YBa2Cu3O7 (space group Pmmm), -4.5% biaxial strain in the (010) plane | PBEsol | density of states within about 0.4 eV of the Fermi level: 0.345 states/eV per atom | mean in-plane stress, positive in tension: -11.54 GPa